Calculated properties

[a tunnelling model on HSE06 + spin-orbit coupling] S at void site 1 (neighbors: 1 Ti, 3 Ge, 3 Si) in the film of an a-Ti₀.₅₀(Si,Ge)0.50/Si₀.₅Ge₀.₅ contact (wide sample 3): log base 10 of the area-specific contact resistance in Ω cm² = -8.89
[a tunnelling model on HSE06 + spin-orbit coupling] B-doped a-Co₀.₅₀Si₀.₅₀/Si contact (sample 3, dopant on Si site 1 in plane 3, with 4 Si neighbors): log base 10 of the area-specific contact resistance in Ω cm² = -9.29